DFT results

orthorhombic MgZnO2 (No. 26), Nb dopant on a Mg site, ordered alloy by DFT-HSE06 → minimum Nb–O interatomic distance in charge state +3 1.85 Å, Nb dopant offset from the lattice site at q = +3 0.05 Å, minimum Nb–O interatomic distance in charge state +2 1.91 Å, Nb dopant offset from the lattice site at q = +2 0.21 Å, minimum Nb–O interatomic distance in charge state +1 1.91 Å, Nb dopant offset from the lattice site at q = +1 0.25 Å